DFT results

Crystal & Space group & Case & Method & Remark & Result \\
\hline
amorphous In-Ga-Zn-O (In:Ga:Zn = 4:1:1) & - & O atom (bonded to 1 In, 1 Ga and 1 Zn; 3.31 Å from the defect) at an O vacancy (charge +2; the missing O was bonded to 3 In and 1 Ga; nearest metals Ga at 1.6 Å, In at 2.1 Å, In at 2.5 Å, In at 2.8 Å and In at 3.3 Å) & LAK on r2SCAN geometries & such values missed their lab check; a learned potential made the glass & ¹⁷O quadrupolar coupling constant C_Q 3.51 MHz \\
monoclinic HfO2 & P21/c & Cu on Hf's site, charge -3, atom: O with 2 Hf at 1.95 to 2.02 Å and 1 Cu at 1.97 Å, 2.0 Å from the defect & r²SCAN & - & ground-state partial charge on oxygen from Bader analysis -1.25 e; shift in the QTAIM atomic charge of O from its value in the defect-free crystal 0.05 e \\
c-BN & - & Ru_B center, +1 charge state, 1 × 10²⁰ defects per cm³, excluding phonon scattering by free carriers & r2SCAN + T-matrix and Boltzmann transport & this method missed its lab check on dopants that give free carriers; the defect's scattering is probably a little low & mean phonon relaxation rate due to defect scattering at 3 THz 3.2 ns⁻¹; mean phonon relaxation rate due to defect scattering at 4 THz 33 ns⁻¹; mean phonon relaxation rate due to defect scattering at 6 THz 250 ns⁻¹; mean phonon relaxation rate due to defect scattering at 8 THz 55 ns⁻¹; mean phonon relaxation rate due to defect scattering at 12 THz 54 ns⁻¹; mean phonon relaxation rate due to defect scattering at 16 THz 94 ns⁻¹ \\
water-induced Si–O bond scission in aqueous SiF3-OSi(OH)3 (a molecular model of SiO2) & - & associative pathway in pure water, 3 extra explicit H2O & ωB97M-V/C-PCM//B3LYP-D4 & this method missed its lab check & ΔG of the reactant complex vs. separated reactants (25 °C) 7.7 kJ/mol; activation free energy from the separated reactants to the first transition state (Si–O bond formation) at 25 °C 22.1 kJ/mol; ΔG of the first intermediate (adduct) vs. separated reactants at 25 °C 11.2 kJ/mol; free energy of intermediate 2 (an adduct) with respect to the isolated reactants at 25 °C 19.9 kJ/mol; Gibbs free energy of TS3 (H transfer) relative to the separated reactants at 25 °C 38.0 kJ/mol; Gibbs energy ΔG at 25 °C of the third intermediate (an adduct) referenced to infinitely separated reactants 30.2 kJ/mol \\
F on O's site in amorphous InGaZnO4 (cooled at 3 K/ps) & - & at an O site originally bonded to Ga at 1.82 Å, Zn at 1.91 Å, In at 2.07 Å, Fermi level at the conduction band minimum, against ½F2 and ½O2 & HISS & a learned potential made the glass; not checked against measurements; one site in one model & ΔEf (charge +1) 0.24 eV \\
amorphous In-Ga-Zn-O (In:Ga:Zn = 1:1:4) & - & Zn atom (bonded to 4 O; 2.61 Å from the defect) at an O vacancy (charge +2; the missing O was bonded to 2 Ga and 1 Zn; nearest metals Zn at 2.6 Å, Ga at 3.0 Å, Zn at 3.1 Å, Ga at 3.1 Å and In at 3.1 Å) & LAK on r2SCAN geometries & such values missed their lab check; a learned potential made the glass; includes a lasting rearrangement of the glass & ⁶⁷Zn quadrupolar coupling constant C_Q 23.0 MHz \\
orthorhombic NiMo2B2 & - & r2SCAN-optimized geometry with lattice parameters a < b < c & LAK & - & resistivity–mean free path product for transport along a, constant-λ approximation 17.2 ×10⁻¹⁶ Ω m²; ρ₀λ product along b (constant mean free path approximation) 16.1 ×10⁻¹⁶ Ω m²; (ρ₀λ)_c, constant mean free path 18.0 ×10⁻¹⁶ Ω m²; ρλ product (constant mean free path, from the direction-averaged conductivity) 17.1 ×10⁻¹⁶ Ω m² \\
amorphous Ga-Zn oxide (Ga:Zn = 1:1) & - & Zn atom (neighbours O at 1.88, 1.98, 1.99 and 2.05 Å; nearest metal Zn at 2.83 Å; 4.65 Å from the defect) at an O vacancy (charge +1; the missing O was bonded to 1 Ga and 3 Zn; nearest metals Zn at 1.6 Å, Zn at 1.7 Å, Zn at 2.4 Å, Ga at 3.1 Å and Ga at 3.3 Å) & r²SCAN & a learned potential made the glass; this form is never the stable one in HSE06 & l = 0 component of the spin population in the atom's PAW augmentation sphere 0.002 electrons; p-projected spin density integrated over the atomic PAW sphere 0.002 electrons; on-site d spin population (PAW sphere) 0.001 electrons \\
first transition state in the aqueous cleavage of the Ge-F bond of Ge(OH)3-F by acid hydrolysis with H3O⁺ & - & 3 further explicit waters, etchant at 1 mol/L, associative path; at this point: Ge-O forms & B3LYP-D4/C-PCM & - & internuclear distance of the scissile Ge–F bond to the leaving group 1.758 Å; imaginary frequency magnitude 63 cm⁻¹; germanium–oxygen separation along the forming bond 2.765 Å; angle of the bond being formed to the leaving-group bond 170 ° \\
the reactant complex of the gas-phase reaction Hf(N(CH3)2)3Cp + Si(OH)(NH2)3 → Hf(OSi(NH2)3)(N(CH3)2)3 + CpH & - & singlet; second reactant: a molecular model of a silanol on nitride; surface modeled: silicon nitride & PBE0-D3(BJ)//ωB97X-D3(BJ) & not checked against measurements & H(298 K) − ΣH(free reactants, 298 K) -37.0 kJ/mol \\
zinc-blende GeSi & F-43m & Mn on Ge's site, ordered model, neutral, 3 unpaired electrons, 1e20 defects/cm³ & HSE06 (partly with r2SCAN force constants) + T-matrix and Boltzmann transport & the same calculation in r2SCAN missed its lab check; leaves out scattering by the defect's spin or reorientation; rough, as its electronic state depends on the k-points; the real, disordered material conducts heat much less well & drop in κ_lat at T = 300 K 76 %; extra thermal resistivity at T = 300 K 24 m K/kW \\
gaseous InHCl & - & name: chlorohydridoindium & binary-encounter-Bethe (BEB) theory on Hartree-Fock orbitals with an ωB97M-V threshold & not checked against measurements & total electron-impact ionization cross section at 70 eV 7.85 Å²; total electron-impact ionization cross section at 100 eV 7.53 Å²; total electron-impact ionization cross section at 200 eV 5.98 Å²; total electron-impact ionization cross section at 500 eV 3.59 Å²; total electron-impact ionization cross section at 1000 eV 2.21 Å² \\
CaZn5 & P6/mmm & r2SCAN structure & HSE06 & - & Fermi velocity averaged over the Fermi surface 10.7 ×10⁵ m/s \\
H2 adsorbed on Cl-precovered Mo(110) with 5.3 Cl atoms per nm² & - & supercell area of 1.12 nm² & RPBE//rev-vdW-DF2 & the same calculation in rev-vdW-DF2 missed its lab check on clean surfaces & adsorption energy E_ads (negative = bound) 0.13 eV \\
clean copper (111) surface & - & trichloro(cyclopentadienyl)hafnium adsorbed on a full inhibitor layer of acetylacetone (enol) (bound by Hacac → C5H7O2* + ½ H2; 2.7 per nm²), surface cell area 1.48 nm² & transition-state theory on r2SCAN+rVV10 & not checked against measurements; it binds more strongly between the inhibitors; rates may be too high at low temperature; the inhibitors move aside, over an unknown barrier; with estimated vibrations & Ea(molecular desorption, 250 °C) in the Arrhenius rate law 0.87 eV; log₁₀ of the Arrhenius prefactor for desorption of the intact molecule, in s⁻¹, at 250 °C 18.2; log10 k_des (k_des in s⁻¹) for desorption of the intact molecule at 150 °C 7.8; log10 k_des (k_des in s⁻¹) for desorption of the intact molecule at 250 °C 9.8; log10 k_des (k_des in s⁻¹) for desorption of the intact molecule at 350 °C 11.1 \\
*MoO2Cl2 + *SiCl3 → *MoO2Cl + *SiCl4 on Si-terminated tetragonal-phase MoSi2(112) & - & - & r2SCAN+rVV10//rev-vdW-DF2 & this method puts whole depositions too far uphill; the surface itself rearranges & ΔrE for separately adsorbed species 0.26 eV \\